| crystal | symmetry | method | result |
|---|---|---|---|
| Cs$_2$LiMnO$_4$ | Cmc2$_1$ | r2SCAN+U | volume per atom 18.5 Å^3/atom |
| LiAlGeTe$_4$ | I$\bar{4}$ | at 0 K, r2SCAN+rVV10 | largest component of the clamped Pockels tensor 11.57 pm/V; maximum clamped electro-optic figure of merit n³r 266.9 pm/V; clamped n³r/ε in the optimal direction (ε parallel to the applied field) 26.10 pm/V |
| (105)-oriented RbPb$_2$Sn$_2$ surface | I4/mmm | r2SCAN+rVV10 | surface energy γ 0.38 J m⁻² |
| (01$\bar{1}$5)-oriented Sb$_3$Se$_4$ surface | R$\bar{3}$m | r2SCAN+rVV10 | ionization potential (IP) 4.97 eV |